## Cs3La2ScSe6 [C2/m]
r²SCAN with spin–orbit coupling results
VB spin splitting: 0.00 meV
valence-band spin-splitting coefficient α: 0.00 eV Å
SOC-induced conduction-band spin splitting: 0.00 meV
conduction band spin splitting parameter α<sub>c</sub>: 0.00 eV Å

## PaRb<sub>3</sub>O<sub>4</sub> [P2/c, #13]
r²SCAN with spin–orbit coupling results
VB spin splitting: 0.00 meV
valence-band spin-splitting coefficient α: 0.00 eV Å
SOC-induced conduction-band spin splitting: 0.00 meV
conduction band spin splitting parameter α<sub>c</sub>: 0.00 eV Å

## C<sub>15</sub>H<sub>13</sub>ClN<sub>2</sub>O [P2<sub>1</sub>, #4]
r²SCAN with spin–orbit coupling results
VB spin splitting: 1 meV
SOC-induced conduction-band spin splitting: 0.00 meV

## NpCa<sub>2</sub>LiO<sub>6</sub> [R3, #146]
r²SCAN with spin–orbit coupling results
VB spin splitting: 30 meV
valence-band spin-splitting coefficient α: 0.27 eV Å
SOC-induced conduction-band spin splitting: 32 meV

## C<sub>9</sub>H<sub>9</sub>F<sub>3</sub>N<sub>4</sub>O<sub>4</sub> [P-1, #2]
r²SCAN with spin–orbit coupling results
VB spin splitting: 0.00 meV
valence-band spin-splitting coefficient α: 0.00 eV Å
SOC-induced conduction-band spin splitting: 0.00 meV
conduction band spin splitting parameter α<sub>c</sub>: 0.00 eV Å

## Mg<sub>2</sub>Si<sub>2</sub>AsP<sub>3</sub> [C2, #5]
r²SCAN with spin–orbit coupling results
VB spin splitting: 1 meV
valence-band spin-splitting coefficient α: 0.11 eV Å
SOC-induced conduction-band spin splitting: 0.00 meV

## ZrRb<sub>2</sub>Br<sub>4</sub>F<sub>2</sub> [C2/m, #12]
r²SCAN with spin–orbit coupling results
VB spin splitting: 0.00 meV
valence-band spin-splitting coefficient α: 0.00 eV Å
SOC-induced conduction-band spin splitting: 0.00 meV
conduction band spin splitting parameter α<sub>c</sub>: 0.00 eV Å

## BiNaCs<sub>2</sub>Br<sub>6</sub> [P2<sub>1</sub>/c, #14]
r²SCAN with spin–orbit coupling results
VB spin splitting: 0.00 meV
valence-band spin-splitting coefficient α: 0.00 eV Å
SOC-induced conduction-band spin splitting: 0.00 meV
conduction band spin splitting parameter α<sub>c</sub>: 0.00 eV Å

## rhombohedral TlAgCa2Cl6 [R3]
r²SCAN with spin–orbit coupling results
VB spin splitting: 28 meV
SOC-induced conduction-band spin splitting: 11 meV
conduction band spin splitting parameter α<sub>c</sub>: 0.20 eV Å

## C<sub>32</sub>H<sub>30</sub>S<sub>2</sub> [P-1, #2]
r²SCAN with spin–orbit coupling results
VB spin splitting: 0.00 meV
valence-band spin-splitting coefficient α: 0.00 eV Å
SOC-induced conduction-band spin splitting: 0.00 meV
conduction band spin splitting parameter α<sub>c</sub>: 0.00 eV Å

## lithium metatantalate (LiTaO<sub>3</sub>) [Pnma, #62]
r²SCAN with spin–orbit coupling results
VB spin splitting: 0.00 meV
valence-band spin-splitting coefficient α: 0.00 eV Å
SOC-induced conduction-band spin splitting: 0.00 meV
conduction band spin splitting parameter α<sub>c</sub>: 0.00 eV Å

## BaZn<sub>2</sub>Se<sub>2</sub>O<sub>6</sub>Cl<sub>2</sub> [R-3m, #166]
r²SCAN with spin–orbit coupling results
VB spin splitting: 0.00 meV
valence-band spin-splitting coefficient α: 0.00 eV Å
SOC-induced conduction-band spin splitting: 0.00 meV
conduction band spin splitting parameter α<sub>c</sub>: 0.00 eV Å

## Sr<sub>2</sub>PoO<sub>4</sub> [Pbam, #55]
r²SCAN with spin–orbit coupling results
VB spin splitting: 0.00 meV
valence-band spin-splitting coefficient α: 0.00 eV Å
SOC-induced conduction-band spin splitting: 0.00 meV
conduction band spin splitting parameter α<sub>c</sub>: 0.00 eV Å

## Sn<sub>2</sub>Cs<sub>3</sub>Br<sub>5</sub>Cl<sub>2</sub> [I4/mmm, #139]
r²SCAN with spin–orbit coupling results
VB spin splitting: 0.00 meV
valence-band spin-splitting coefficient α: 0.00 eV Å
SOC-induced conduction-band spin splitting: 0.00 meV
conduction band spin splitting parameter α<sub>c</sub>: 0.00 eV Å

## AlYbLiCl<sub>6</sub> [P-31c, #163]
r²SCAN with spin–orbit coupling results
VB spin splitting: 0.00 meV
valence-band spin-splitting coefficient α: 0.00 eV Å
SOC-induced conduction-band spin splitting: 0.00 meV
conduction band spin splitting parameter α<sub>c</sub>: 0.00 eV Å

## PbRa<sub>4</sub>O<sub>5</sub> [I4, #79]
r²SCAN with spin–orbit coupling results
VB spin splitting: 1 meV
SOC-induced conduction-band spin splitting: 3 meV
conduction band spin splitting parameter α<sub>c</sub>: 0.08 eV Å

## RbCs<sub>2</sub>As [P6<sub>3</sub>/mmc, #194]
r²SCAN with spin–orbit coupling results
VB spin splitting: 0.00 meV
valence-band spin-splitting coefficient α: 0.00 eV Å
SOC-induced conduction-band spin splitting: 0.00 meV
conduction band spin splitting parameter α<sub>c</sub>: 0.00 eV Å

## Cs<sub>3</sub>SbSe<sub>4</sub> [Pnma, #62]
r²SCAN with spin–orbit coupling results
VB spin splitting: 0.00 meV
valence-band spin-splitting coefficient α: 0.00 eV Å
SOC-induced conduction-band spin splitting: 0.00 meV
conduction band spin splitting parameter α<sub>c</sub>: 0.00 eV Å

## C26H26S2 [P-1]
r²SCAN with spin–orbit coupling results
VB spin splitting: 0.00 meV
valence-band spin-splitting coefficient α: 0.00 eV Å
SOC-induced conduction-band spin splitting: 0.00 meV
conduction band spin splitting parameter α<sub>c</sub>: 0.00 eV Å

## ZnBa<sub>3</sub>Si<sub>2</sub> [P2<sub>1</sub>/c, #14]
r²SCAN with spin–orbit coupling results
VB spin splitting: 0.00 meV
valence-band spin-splitting coefficient α: 0.00 eV Å
SOC-induced conduction-band spin splitting: 0.00 meV
conduction band spin splitting parameter α<sub>c</sub>: 0.00 eV Å

## RhAgSe<sub>2</sub> [P6<sub>3</sub>/mmc, #194]
r²SCAN with spin–orbit coupling results
VB spin splitting: 0.00 meV
valence-band spin-splitting coefficient α: 0.00 eV Å
SOC-induced conduction-band spin splitting: 0.00 meV
conduction band spin splitting parameter α<sub>c</sub>: 0.00 eV Å

## Sr2UO2N2 [I4/mmm]
r²SCAN with spin–orbit coupling results
VB spin splitting: 0.00 meV
valence-band spin-splitting coefficient α: 0.00 eV Å
SOC-induced conduction-band spin splitting: 0.00 meV
conduction band spin splitting parameter α<sub>c</sub>: 0.00 eV Å

## ZnBa<sub>2</sub>P<sub>2</sub> [Cmc2<sub>1</sub>, #36]
r²SCAN with spin–orbit coupling results
VB spin splitting: 0.00 meV
SOC-induced conduction-band spin splitting: 20 meV

## ThCs<sub>2</sub>Br<sub>6</sub> [P-3m1, #164]
r²SCAN with spin–orbit coupling results
VB spin splitting: 0.00 meV
valence-band spin-splitting coefficient α: 0.00 eV Å
SOC-induced conduction-band spin splitting: 0.00 meV
conduction band spin splitting parameter α<sub>c</sub>: 0.00 eV Å

## KBaTaO4 [I4mm]
r²SCAN with spin–orbit coupling results
VB spin splitting: 0.00 meV
SOC-induced conduction-band spin splitting: 0.00 meV

## Li2Ge4O9 [Pca21]
r²SCAN with spin–orbit coupling results
VB spin splitting: 0.00 meV
SOC-induced conduction-band spin splitting: 0.00 meV

## Pb<sub>2</sub>C<sub>2</sub>O<sub>4</sub>Br<sub>2</sub> [C2/m, #12]
r²SCAN with spin–orbit coupling results
VB spin splitting: 0.00 meV
valence-band spin-splitting coefficient α: 0.00 eV Å
SOC-induced conduction-band spin splitting: 0.00 meV
conduction band spin splitting parameter α<sub>c</sub>: 0.00 eV Å

## AgRbTe [P6<sub>3</sub>/mmc, #194]
r²SCAN with spin–orbit coupling results
VB spin splitting: 0.00 meV
valence-band spin-splitting coefficient α: 0.00 eV Å
SOC-induced conduction-band spin splitting: 0.00 meV
conduction band spin splitting parameter α<sub>c</sub>: 0.00 eV Å

## CaYInBr6 [P-31c]
r²SCAN with spin–orbit coupling results
VB spin splitting: 0.00 meV
valence-band spin-splitting coefficient α: 0.00 eV Å
SOC-induced conduction-band spin splitting: 0.00 meV
conduction band spin splitting parameter α<sub>c</sub>: 0.00 eV Å

## Pb<sub>3</sub>TlBr<sub>7</sub> [C2/m, #12]
r²SCAN with spin–orbit coupling results
VB spin splitting: 0.00 meV
valence-band spin-splitting coefficient α: 0.00 eV Å
SOC-induced conduction-band spin splitting: 0.00 meV
conduction band spin splitting parameter α<sub>c</sub>: 0.00 eV Å

## AgBaF<sub>5</sub> [C2/c, #15]
r²SCAN with spin–orbit coupling results
VB spin splitting: 0.00 meV
valence-band spin-splitting coefficient α: 0.00 eV Å
SOC-induced conduction-band spin splitting: 0.00 meV
conduction band spin splitting parameter α<sub>c</sub>: 0.00 eV Å

## SrAl<sub>2</sub>P<sub>4</sub>O<sub>14</sub> [P-1, #2]
r²SCAN with spin–orbit coupling results
VB spin splitting: 0.00 meV
valence-band spin-splitting coefficient α: 0.00 eV Å
SOC-induced conduction-band spin splitting: 0.00 meV
conduction band spin splitting parameter α<sub>c</sub>: 0.00 eV Å